Computed values

Task: estimate the r²SCAN with HSE06 band edges result for crystalline CuW on amorphous ZrO2 with 2 O/nm² between them (remark: a learned potential made the glass; doubtful).
Answer: p-type Schottky barrier 3.775 eV